{"formula": "chalcopyrite CdSnSb2", "xc": "PET-MAD-S 1.6 (machine-learned potential)", "mean atomic volume [Å³ per atom]": 35}
{"formula": "triclinic LiMnPO5", "sg": "P-1", "case": "substitutional Si impurity at the P site (Si_P), 1/4 substitution", "xc": "PBEsol", "substitution energy E_sub [eV]": 0.2}